Calculated properties

compound	symmetry	functional	result
SnGe5SiC	Pm	optB88-vdW	density of states within about 0.4 eV of the Fermi level 0.098 states/eV per atom
potassium copper cadmium sulfide (KCuCdS<sub>2</sub>)	Cmme, #67	PET-OMAD-S (machine-learned potential)	highest zone-centre vibration of the computed cell 406.4 cm⁻¹
ZrZnAl2	Cmmm	GGA-PBEsol	volume 16 Å³ per atom
NaAlSTe	I2<sub>1</sub>2<sub>1</sub>2<sub>1</sub>, #24	PET-OMAD-S (machine-learned potential)	volume 27 Å³ per atom